Calculated properties

| compound | symmetry | case | theory | remark | result |
|---|---|---|---|---|---|
| PtTiSe4 | P-3m1 | substitutional Sc impurity at the Ti site, 1 out of 4 | PET-MAD-S 1.6 (machine-learned potential) | doubtful: it includes the strain energy of another functional's geometry | substitution energy -1.0 eV |
| WTa2CN2 | Amm2 | - | DFT-PBEsol | - | lattice constant a 2.852 Å; lattice constant b 8.775 Å; lattice constant c 5.055 Å; density 15.38 g/cm³; mean distance to the nearest neighbour 2.197 Å; shortest distance between two atoms 2.179 Å |